{"formula": "tetragonal PdMoNb6", "sg": "I4/mmm", "xc": "SOGGA", "electronic density of states near the Fermi level (within about 0.2 eV) [states/eV per atom]": 0.768}
{"formula": "trigonal ordered Sc0.5Ga0.5Y3N4", "sg": "P3m1", "xc": "LDA", "calculated minimum direct band gap [eV]": 1.082}